First-principles data

At the DFT (r2SCAN) level, the (1 0 0) face of copper ruthenium oxide Cu₂Ru₃O₈ (#12) (9.4 Å film) shows a surface energy of 0.41 J/m2.

At the SevenNet-0 (machine-learned potential) level, the (1 1 0) face of Sr-Mg-Al compound Sr₄Mg₃Al (#123) (14.3 Å film) shows a surface energy of 0.22 J/m2.

At the DFT-PBEsol level, N(C) in iron cobalt gallium carbide Fe₂CoGaC (#10) (1 in 6) shows a density of states within about 0.4 eV of the Fermi level of 0.954 states/eV per atom, a spin polarisation near the Fermi level of -27.58 %, a net spin moment of the cell of 10.92 μB and a largest spin moment on one atom of 0.870 μB.

At the DFT (r2SCAN) level, the lithium bismuth oxide Li₃BiO₄ (#217) (remark: doubtful) shows a hole mass (harmonic mean over directions) of 2.357 m_e.

At the hybrid DFT (HSE06) level, the Ta-Rh-Cu compound TaRhCu₄ (#216) shows a formation energy of -0.12 eV/atom.

At the DFT-PBEsol level, the (0 0 1) face of Ba-Ir-In compound BaIrIn₂ (#63) (8.1 Å film) shows a work function of 3.61 eV.

According to r²SCAN+D3(BJ)-ATM, a two-dimensional structure of hafnium zirconium selenide HfZr₄Se₁₀ (#12) (1 layer) has an ionization potential of 5.96 eV.

At the DFT (r2SCAN) level, a two-dimensional structure of iron palladium oxide FePd₂O₆ (#162) (2 layers) shows a work function of 7.20 eV.

At the DFT-PBEsol level, neutral Cr(V) in V-Cr compound VCr₃ (#123) (32-atom cell, Cr-rich) shows a formation energy of -0.05 eV.

At the DFT-PBEsol level, HfTi₃C₂N₂ (#12) shows a density of states within about 0.4 eV of the Fermi level of 0.328 states/eV per atom.

According to DFT-PBEsol, the (1 0 0) face of Nb₂O₃ (niobium sesquioxide) (#15) (8.2 Å film) has a surface energy of 1.32 J/m2.

At the hybrid DFT (HSE06) level, a neutral O interstitial in Mg6CrS8 (Fm-3m) (30-atom cell) shows a density of states within about 0.4 eV of the Fermi level of 0.216 states/eV per atom, a spin polarisation near the Fermi level of 41.71 %, a net spin moment of the cell of 4.004 μB and a largest spin moment on one atom of 2.965 μB.

At the DFT (r2SCAN) level, a neutral Zn vacancy (site 5 of 5) in Zn5Se3Te2 (R3m) (40-atom cell) shows a mean outward shift of the defect site's first shell of neighbours of -0.104 Å and a largest shift of a host atom of 0.261 Å.

At the DFT (LDA) level, the palladium indium sulfide Pd₃In₂S₂ (#166) shows a density of states within about 0.4 eV of the Fermi level of 0.446 states/eV per atom.

According to DFT-PBEsol, the (1 1 0) face of Ni-Ga-Al compound Ni₅Ga₄Al (#123) (8.2 Å film) has a calculated band gap of 0.00 eV.

At the DFT (r2SCAN) level, In substituting for Zn (4-fold site) in Ba2MgZn3Si4 (P-4m2) (1 in 12) shows a density of states within about 0.4 eV of the Fermi level of 0.215 states/eV per atom.